Computed values

Compound; Space group; System; Theory; Remark; ⁹¹Zr isotropic hyperfine coupling constant [MHz]
monoclinic zirconium dioxide; P2₁/c; La_Zr-Ti_Zr, charge 0, spin 1/2, about C1 symmetry, nucleus: Zr with 7 O at 2.02 to 2.36 Å, 2.18 Å from the atom with the most spin; DD-PBE0 on HSE06 geometries; "a lower, rearranged state exists; the isotropic part is numerically unsure by about 3 MHz; the isotropic part lacks core polarization"; 11.9
HfZrO4; Pc; Co on Hf's site, polar orthorhombic phase, Hf and Zr in alternate (001) planes, charge -1, spin 2, about C1 symmetry, nucleus: Zr with 7 O at 2.00 to 2.29 Å, 3.54 Å from the atom with the most spin; PBEsol on HSE06 geometries; "hardly checked against measurements for such a metal; the isotropic part is numerically unsure by about 3 MHz; the isotropic part lacks core polarization"; -2.37
monoclinic hafnia; P2₁/c; Si_Hf-Zr_Hf, charge +1, spin 1/2, about C1 symmetry, nucleus: Zr with 7 O at 2.01 to 2.52 Å, part of the defect, 4.1 Å from the atom with the most spin; r²SCAN on HSE06 geometries; "the isotropic part is numerically unsure by about 3 MHz; the isotropic part lacks core polarization; in a test radical the isotropic part was over 25% off the all-electron value"; 0.40
low quartz (silica); -; Hf_Si-Zr_Si, charge -1, spin 1/2, about C1 symmetry, nucleus: Zr with 4 O at 1.97 to 2.00 Å, part of the defect and with the most spin; HSE06; "hardly checked against measurements for such a metal; a lower, rearranged state exists; much of the isotropic part may be the PAW potential's error; the isotropic part is numerically unsure by about 3 MHz; the orbital term is left out, and may be large; the isotropic part lacks core polarization"; -218
wurtzite aluminum nitride; -; O_N-Zr_Al, charge +1, spin 1/2, about Cs symmetry, nucleus: Zr with 4 N at 2.04 to 2.69 Å and 1 O at 2.20 Å, part of the defect and with the most spin; PBEsol on HSE06 geometries; "hardly checked against measurements for such a metal; much of the isotropic part may be the PAW potential's error; the isotropic part is numerically unsure by about 3 MHz; the orbital term is left out, and may be large; the isotropic part lacks core polarization"; 68.9
α-aluminum oxide; R3̄c; Hf_Al-Zr_Al, charge -1, spin 1/2, about C1 symmetry, nucleus: Zr with 6 O at 2.08 to 2.23 Å, part of the defect and with the most spin; HSE06; "hardly checked against measurements for such a metal; much of the isotropic part may be the PAW potential's error; the isotropic part is numerically unsure by about 3 MHz; the orbital term is left out, and may be large; the isotropic part lacks core polarization"; 27.6
β-gallium(III) oxide; -; Be_Ga-Zr_Ga, charge +1, spin 1/2, on the Ga site with 4 O at a mean 1.84 Å and the Ga site with 6 O at a mean 2.00 Å, about C1 symmetry, nucleus: Zr with 6 O at 2.02 to 2.16 Å, part of the defect, 4.69 Å from the atom with the most spin; PBEsol on HSE06 geometries; "the isotropic part is numerically unsure by about 3 MHz; the isotropic part lacks core polarization"; -0.10
MgO; Fm-3m; Zr on Mg's site, charge +1, spin 1/2, about D4h symmetry, nucleus: Zr with 6 O at 2.10 to 2.18 Å, part of the defect and with the most spin; r²SCAN on HSE06 geometries; "hardly checked against measurements for such a metal; much of the isotropic part may be the PAW potential's error; the isotropic part is numerically unsure by about 3 MHz; the orbital term is left out, and may be large; the isotropic part lacks core polarization; in a test radical the isotropic part was over 25% off the all-electron value"; 139